Calculated properties

r2SCAN+rVV10 with HSE06 band edges run on hexagonal BN(0001)/rhombohedral GeSb2Te4(0001) (remark: this method missed its lab check) finished: conduction offset (film less substrate) = 3.35 eV
r2SCAN+rVV10 with HSE06 band edges run on tetragonal Bi2O2Te(101)/zircon-type ZrSiO4(100) finished: conduction offset (film less substrate) = -2.92 eV
r2SCAN+rVV10 with HSE06 band edges run on monoclinic AlNbO4(110)/cubic Bi2Sn2O7(110) finished: conduction offset (film less substrate) = 1.45 eV
r2SCAN+rVV10 with HSE06 band edges run on P4/nmm PbClF(001) on P-3m1 Ge2As2Te5(0001) (remark: this method missed its lab check) finished: conduction offset (film less substrate) = 0.50 eV
r2SCAN+rVV10 with HSE06 band edges run on tetragonal Pb2ZrTiO6(110) [perovskite (100)]/cubic NaCl(110) (remark: this method missed its lab check) finished: conduction offset (film less substrate) = -2.03 eV
r2SCAN+rVV10 with HSE06 band edges run on orthorhombic PbCl2(001)/high-temperature hexagonal BaAl2O4(0001) (remark: this method missed its lab check) finished: conduction offset (film less substrate) = -1.49 eV
r2SCAN+rVV10 with HSE06 band edges run on emplectite BiCuS2(001)/SnSe(010) [Cmcm] (remark: this method missed its lab check) finished: conduction offset (film less substrate) = -0.45 eV
r2SCAN+rVV10 with dielectric-dependent hybrid r2SCAN band edges run on tetragonal CuAlS2(101)/tetragonal ZnGeP2(101), fit 2 (remark: this method missed its lab check) finished: conduction offset (film less substrate) = 0.66 eV
r2SCAN+rVV10 with HSE06 band edges run on cubic PbS(111)/rhombohedral YOF(0001) (remark: this method missed its lab check) finished: conduction offset (film less substrate) = -2.84 eV
r2SCAN+rVV10 with HSE06 band edges run on cubic PbSe(100)/cubic BP(110) (remark: this method missed its lab check) finished: conduction offset (film less substrate) = -1.44 eV
r2SCAN+rVV10 with HSE06 band edges run on cubic PbTe(111)/orthorhombic InS(010) (remark: this method missed its lab check) finished: conduction offset (film less substrate) = -0.85 eV
r2SCAN+rVV10 with HSE06 band edges run on rhombohedral Bi2GeTe4(0001)/β-BiF3(100) (remark: this method missed its lab check) finished: conduction offset (film less substrate) = -2.25 eV